rev-vdW-DF2//r2SCAN+rVV10 run on β-Si3N4(0001) with 6.0 OH and 6.0 NH per nm², etch step (*N)Si(OH)3 + H2O(g) → *NH + Si(OH)4(g) (H2O breaking the last Si-N back bond; once the site has reacted with 2 H2O), 1.50 nm² cell (remark: r2SCAN+rVV10 missed its lab check on barriers; the reference surface relaxed to a lower form; the surface is metastable, as it has a lower form) finished: intrinsic activation barrier (referenced to the adsorbed reactants) = 1.80 eV, ΔETS vs. isolated reactants = 1.18 eV, reverse activation barrier with respect to the adsorbed final state = 2.28 eV
DFT-PBEsol run on perovskite SrZrO3 with 2 Zr replaced by Hf in a supercell of 8 formula units, one quasi-random cell, stress-free (remark: not checked against measurements) finished: total energy relative to the perovskite end members (0.75 SrZrO3 + 0.25 SrHfO3) = 0.5 meV per formula unit
DFT-r2SCAN run on diamond-cubic Ge (Fd-3m, No. 227), Sb–vacancy defect pair (Sb(Ge)–Va(Ge)), in its lowest form at each charge (remark: the spin is unsure) finished: E(0/1-) - E_VBM = 0.06 eV, pressure dependence of the (0/-1) level above EV, d(ET − EV)/dP = 0 meV/GPa, pressure dependence of the (0/-1) level depth below EC, d(EC − ET)/dP = 47 meV/GPa
DFT-r2SCAN run on CuAu-type InGaAs2, Si–vacancy defect pair (Si(In)–Va(In)), In and Ga in alternate (001) planes (the real alloy is mostly random), charge -2 (remark: such values missed their lab check; one k-point can split like atoms by about 0.3 eV) finished: initial-state chemical shift of the arsenic 3d binding energy for one atom 1.2 Å from the centre of the defect, referenced to the perfect lattice = -0.53 eV, initial-state chemical shift of the arsenic 3d binding energy for one atom 3.0 Å from the centre of the defect, referenced to the perfect lattice = -0.88 eV, initial-state chemical shift of the arsenic 3d binding energy for one atom 3.1 Å from the centre of the defect, referenced to the perfect lattice = -0.91 eV, As 3d ΔBE (initial state, defective minus perfect crystal, 2-atom average at 3.2 Å from the defect center) = -0.03 eV, initial-state chemical shift of the arsenic 3d binding energy for one atom 4.0 Å from the centre of the defect, referenced to the perfect lattice = -0.93 eV, initial-state chemical shift of the arsenic 3d binding energy for one atom 4.3 Å from the centre of the defect, referenced to the perfect lattice = 0.09 eV
RPBE//rev-vdW-DF2 run on Rh(CH2CHCH) on Al/Rh-terminated RhAl(110) at an initial Al adatom coverage of 11.9 × 10¹⁴ cm⁻², 1.01 nm² cell (remark: the same calculation in rev-vdW-DF2 missed its lab check on clean surfaces; it binds differently on the clean surface) finished: change in E_ads with respect to the pristine surface (positive = less strongly bound) = -2.40 eV
DFT-HSE06 run on monoclinic Ga2O3, Hf–Li defect pair (Hf(Ga)–Li(Ga)), charge 0, spin 1/2, on the Ga site with 6 O at a mean 2.00 Å and the Ga site with 6 O at a mean 2.00 Å, about C1 symmetry, nucleus: Ga with 4 O at 1.80 to 1.88 Å, 3.3 Å from the atom with the most spin (remark: the isotropic part lacks core polarization) finished: ⁶⁹Ga principal hyperfine coupling constant (smallest in magnitude) = -5.08 MHz, gallium-69 hyperfine parameter along the principal axis of second-strongest coupling = -6.32 MHz, largest-magnitude principal value of the ⁶⁹Ga hyperfine tensor = -6.63 MHz
HSE06-D3//r2SCAN+rVV10 run on RuO4 adsorbed on a bare GaN(10-10) slab, coverage 1.01 per nm², reacted: split into RuO3 (on Ga and N) and O (on Ga), 1 Ru-O bond opened (remark: not checked against measurements; other products may be lower) finished: ΔE_ads, reactive, from the gas phase (exothermic < 0) = -2.73 eV
DD-r2SCAN run on α-Al2O3 (R-3c), Hf on Al's site next to interstitial H, net spin 0 μB at charge +2 and 1 μB at charge +1, in a metastable form at charge +2 (remark: one charge is never the lowest (negative U); the pair isn't bound at some charges; such values missed their lab check) finished: E(q = +2, Req of q = +1) − E(q = +2, Req of q = +2) = 5.10 eV, E(q = +1, Req of q = +2) − E(q = +1, Req of q = +1) = 2.24 eV
DFT-HSE06 run on wurtzite AlN (P6_3mc, No. 186), Zn–H defect pair (Zn(Al)–H(i)), charge -1, spin 1/2, about Cs symmetry, nucleus: Al with 4 N at 1.87 to 1.90 Å, 4.0 Å from the atom with the most spin (remark: this charge is never the stable one) finished: ²⁷Al quadrupolar coupling constant = 1.95 MHz, electric field gradient asymmetry parameter = 0.49, ∫(ρ↑ − ρ↓) dV over the atom's Voronoi cell = 0.010 electrons, s-projected spin magnetization within the atom's PAW sphere = 0.003 electrons, PAW-sphere p spin population of the atom = 0.005 electrons, Nd↑ − Nd↓ in the atom's PAW sphere = 0.001 electrons
HSE06-D3(BJ)//r2SCAN+rVV10 run on H-terminated Si(001)-(2×1) under −3.0% biaxial strain, neutral Bi atom on Si's site, 2.22 nm² cell (remark: its k-points omit Γ, so the gap may be too wide; the dopant has lost some of that site's bonds) finished: calculated Eg of the slab with Bi in the top atomic layer = 1.32 eV, slab HOMO level with Bi in the outermost atomic layer, relative to vacuum = -5.06 eV, lowest unoccupied level of the slab with Bi in the top atomic layer, relative to vacuum = -3.74 eV
ωB97M-V//ωB97X-D3(BJ) run on gaseous SiCl3(iPr-amd), name: trichloro(N,N'-diisopropylacetamidinato)silane finished: N 2p component of the MO emptied upon vertical ionization = 80 %, C 2p component of the MO emptied upon vertical ionization = 10 %, RMS radius of the orbital vacated by vertical ionization = 1.9 Å
harmonic transition-state theory on optB88-vdW//rev-vdW-DF2 run on the reaction Ir(MeCp)(cod)* + H* → Ir(cod)* + MeCpH* on Ir(211), MeCpH: 1-methylcyclopentadiene, cod: 1,5-cyclooctadiene (remark: the same calculation in rev-vdW-DF2 missed its lab check on barriers; an adsorbate's ring lies on the surface, and has nearly left its metal; a much lower path may exist) finished: log10 k_fwd (s⁻¹ per site, unit coverages) at 200 °C = -1.4, log10 k_fwd (s⁻¹ per site, unit coverages) at 300 °C = 1.3, log10 k_fwd (s⁻¹ per site, unit coverages) at 400 °C = 3.1